First-principles data

Sr3Ca3GeO8 (C2/m); PBEsol (remark: doubtful); harmonic average of the effective mass of holes over crystal directions 1.112 mₑ
Ba₄MgS₅ (R3̄m); PBEsol; harmonic average of the effective mass of holes over crystal directions 0.670 mₑ; Hill-averaged shear modulus GH 22.11 GPa; E_Hill 57.80 GPa; elastic modulus C11 70.17 GPa; elastic modulus C12 39.66 GPa
Mg₆SeSTe₄ (C2/m); r²SCAN; harmonic average of the effective mass of holes over crystal directions 0.376 mₑ
Ca₂NbN₃ (C2/c); LDA; harmonic average of the effective mass of holes over crystal directions 0.557 mₑ
Cd₂SnSe₄ (I4̄2m); TASK; harmonic average of the effective mass of holes over crystal directions 0.511 mₑ
ZrGe2O6 (P-31m); OFR2; harmonic average of the effective mass of holes over crystal directions 1.921 mₑ
Al₃GaTe₆ (P1); PBEsol; harmonic average of the effective mass of holes over crystal directions 0.619 mₑ; Hill-averaged shear modulus GH 16.80 GPa; E_Hill 41.62 GPa; highest phonon frequency at q = 0 for the cell used in the calculation 342.8 cm-1; excess enthalpy over a mechanical mixture of Imm2 Al₂Te₃ and Imm2 Ga₂Te₃ 1.263 meV/atom; Hill-averaged Poisson ratio 0.239
CdMg3O4 (P-4m2); HSE06 (remark: doubtful); harmonic average of the effective mass of holes over crystal directions 1.448 mₑ
KCd2GaSe4 (I-4); PBEsol (remark: doubtful); harmonic average of the effective mass of holes over crystal directions 2.810 mₑ
Ba₂SrPbTe₃S (Pm); r²SCAN (remark: doubtful); harmonic average of the effective mass of holes over crystal directions 0.649 mₑ
Cs2MgC2O6 (R-3m); r²SCAN (remark: doubtful); harmonic average of the effective mass of holes over crystal directions 1.974 mₑ
Ga3TeSe2 (Cm); r2SCAN+D4; harmonic average of the effective mass of holes over crystal directions 0.315 mₑ
LuAlCO (R3̄m); PBEsol; harmonic average of the effective mass of holes over crystal directions 0.397 mₑ; Hill-averaged shear modulus GH 115.9 GPa; E_Hill 283.6 GPa; elastic modulus C11 334.5 GPa; elastic modulus C12 76.92 GPa
Ca₃SiF₂ (Cmcm); LDA; harmonic average of the effective mass of holes over crystal directions 0.461 mₑ
KRb₃Br₄F₄ (Amm2); LDA; harmonic average of the effective mass of holes over crystal directions 1.976 mₑ
Na₂MgZnB₂N₄ (C222); TM; harmonic average of the effective mass of holes over crystal directions 1.264 mₑ